Computed values

Mg7Ti (P-6m2) (+1.5% biaxial strain in the (0001) plane, other dimensions held) was studied in EAM (force field), where its strain energy E_s equals 3.252 meV atom⁻¹ and its average in-plane normal stress (+ tensile, − compressive) equals 1.522 GPa.

L12 FePd3 (Pm-3m, No. 221) (biaxial ε_∥ = +0.8%, (110) plane) was studied in MACE-MPA-0 (machine-learned potential), where its strain energy E_s equals 1.916 meV atom⁻¹ and its average in-plane normal stress (+ tensile, − compressive) equals 2.567 GPa.

AgLi3H8N4 (I-4, No. 82) (biaxial ε_∥ = +1.5%, (001) plane) was studied in AM05, where its strain energy E_s equals 0.535 meV atom⁻¹ and its average in-plane normal stress (+ tensile, − compressive) equals 0.620 GPa.

Within PET-OMAD-S+D3(BJ) (machine-learned potential), t-tellurium (biaxial ε_∥ = +1.2%, (0001) plane) (remark: doubtful: it relaxed to a cell whose proportions differ from the given one's by over 8%) is found to have a strain energy E_s of 0.003 meV atom⁻¹ and an average in-plane normal stress (+ tensile, − compressive) of -0.007 GPa.

ordered Sn0.25Si0.25Ge0.5 (Cm, No. 8) (biaxial ε_∥ = -2%, (100) plane) was studied in PBEsol, where its strain energy E_s equals 9.048 meV atom⁻¹ and its average in-plane normal stress (+ tensile, − compressive) equals -2.655 GPa.

Within GFN1-xTB (tight binding), a sheet of ZrS2 (+1.5% biaxial strain in its plane) is found to have a strain energy E_s of 3.694 meV atom⁻¹ and a mean normal membrane stress (tension positive) of 0.925 N/m.

NaSn2As2 (R-3m) (-0.75% biaxial strain in the (0001) plane) was studied in PET-OMAD-S (machine-learned potential), where its strain energy E_s equals 0.791 meV atom⁻¹ and its average in-plane normal stress (+ tensile, − compressive) equals -0.689 GPa.

Al4P2BiSb (Pmm2, No. 25) (+2.4% [010] uniaxial strain) was studied in PBE+D3(BJ), where its strain energy E_s equals 4.143 meV atom⁻¹ and its uniaxial stress σ (positive in tension) equals 2.159 GPa.

Within PET-OMAD-S (machine-learned potential), cubic cesium antimonide (Fm-3m, No. 225) (+1.2% [110] uniaxial strain) is found to have a strain energy E_s of -1.040 meV atom⁻¹ and a uniaxial stress σ (positive in tension) of -0.108 GPa.

Within PBE, ZnCdHfGeO6 (R3, No. 146) (biaxial ε_∥ = +1.5%, (0001) plane) is found to have a strain energy E_s of 5.439 meV atom⁻¹ and an average in-plane normal stress (+ tensile, − compressive) of 5.178 GPa.

CoNiSi4 (R-3m) (-1.6% biaxial strain in the (0001) plane) was studied in PET-MAD-S 1.6 (machine-learned potential), where its strain energy E_s equals 7.095 meV atom⁻¹ and its average in-plane normal stress (+ tensile, − compressive) equals -5.778 GPa.

Within PBE, rhombohedral aluminum carbide (-1% [0001] uniaxial strain) is found to have a strain energy E_s of 1.374 meV atom⁻¹ and a uniaxial stress σ (positive in tension) of -3.551 GPa.

Within PBEsol, CuPt-ordered In0.5Ga0.5As (biaxial ε_∥ = +1.2%, (0001) plane) is found to have a strain energy E_s of 2.704 meV atom⁻¹ and an average in-plane normal stress (+ tensile, − compressive) of 1.457 GPa.

Mg3Al4 (C2/m) (-1% biaxial strain in the (001) plane) was studied in rev-vdW-DF2 (remark: doubtful: it includes the strain energy of another functional's geometry), where its strain energy E_s equals 5.243 meV atom⁻¹.

Si2CGe (R3m, No. 160) (-0.75% [11-20] uniaxial strain) was studied in PET-OMat-S (machine-learned potential), where its strain energy E_s equals 0.351 meV atom⁻¹ and its uniaxial stress σ (positive in tension) equals -0.912 GPa.

Within PBE, Mg2Cd2S3Se (Cmmm, No. 65) (biaxial ε_∥ = -1%, (010) plane) is found to have a strain energy E_s of 1.945 meV atom⁻¹ and an average in-plane normal stress (+ tensile, − compressive) of -1.434 GPa.

palladium thiophosphate (Pd3P2S8) (P-3m1, No. 164) (-1.5% equibiaxial strain in (0001), other strain components zero) was studied in PET-OMat-S+D3(BJ) (machine-learned potential), where its strain energy E_s equals 1.411 meV atom⁻¹ and its average in-plane normal stress (+ tensile, − compressive) equals -0.743 GPa.

Within PET-OMat-S (machine-learned potential), VTaC2 (I41/amd, No. 141) (-2% [100] uniaxial strain) is found to have a strain energy E_s of 7.339 meV atom⁻¹ and a uniaxial stress σ (positive in tension) of -11.80 GPa.

Within PET-OMat-S (machine-learned potential), ordered Al0.5In0.5 (P4/mmm, No. 123) (+4.5% uniaxial deformation along [001], cell otherwise fixed) (remark: doubtful: it relaxed to a cell whose proportions differ from the given one's by over 8%) is found to have a strain energy E_s of 6.625 meV atom⁻¹ and a uniaxial stress σ (positive in tension) of 2.033 GPa.

BaPbZr2O6 (Pmm2) (-1.5% biaxial strain in the (100) plane) was studied in PBE, where its strain energy E_s equals 6.279 meV atom⁻¹ and its average in-plane normal stress (+ tensile, − compressive) equals -4.304 GPa.

Within CHGNet 0.3.0 (machine-learned potential), Ta3SnS6 (P63/mcm, No. 193) (biaxial ε_∥ = -3%, (0001) plane) is found to have a strain energy E_s of 17.04 meV atom⁻¹ and an average in-plane normal stress (+ tensile, − compressive) of -4.317 GPa.

21R-silicon carbide (+4.5% [0001] uniaxial strain) was studied in PET-MAD-S 1.6+D3(BJ) (machine-learned potential), where its strain energy E_s equals 30.52 meV atom⁻¹ and its uniaxial stress σ (positive in tension) equals 20.97 GPa.

tungsten diphosphide (WP2) (C2/m, No. 12) (-3% [010] uniaxial strain) was studied in PET-MAD-S 1.6 (machine-learned potential), where its strain energy E_s equals 10.45 meV atom⁻¹ and its uniaxial stress σ (positive in tension) equals -7.531 GPa.

Within PBEsol, CsNbWO6 (Imma) (+3% biaxial strain in the (100) plane) is found to have a strain energy E_s of 21.56 meV atom⁻¹ and an average in-plane normal stress (+ tensile, − compressive) of 7.470 GPa.